At the HSE level, CGe2Pb2Si3 [C2] shows an excess enthalpy over a mechanical mixture of I-42m CGe₂Si₅ and I-42m CGe₂Pb₅ of 89.65 meV atom⁻¹.
According to PBEsol+DMFT, FeCo₂Sb [I4/mmm, tetragonal] (-0.5% biaxial strain parallel to (001)) has a largest lasting magnetic moment of any d shell in the paramagnetic regime of 2.379 μB and a largest instantaneous d-shell magnetic moment of 2.608 μB.
According to vdW-DF-cx, AgMg₂GaO₄ [I-42m, tetragonal] has an effective mass of electrons of 0.27 mₑ.
According to HSE06+BSE, AgNaSn₂Cl₆ [R3, rhombohedral] has a lowest direct exciton binding energy of 1.429 eV, a lowest optically allowed excitonic transition energy of 2.998 eV and a 589 nm refractive index with excitonic contributions included of 2.114.
According to SCAN, Cd2SSe [P3m1] (remark: doubtful: it includes the strain energy of another functional's geometry) has an E_form of -0.7 eV per atom.
According to r²SCAN, rock-salt sodium bromide [Fm-3m, cubic] (uniaxially strained by +1% along [110]) has an effective mass of electrons of 0.33 mₑ.
According to GGA-PBEsol, InAl5AsSb5 [P3m1] has an atomic volume of 29 A^3/atom.
According to PET-OMat-S+D3(BJ) (machine-learned potential), ordered Cd₀.₄Zn₀.₆S₀.₂Se₀.₈ [R3m, rhombohedral] (remark: without LO-TO splitting) has an ω_max(Γ) of 316 cm⁻¹.